First-principles data

Cd2Hg3S3Se2 (Imm2), (010) surface plane, 8.5 Å thick
functional: HISS
computed energy gap: 1.94 eV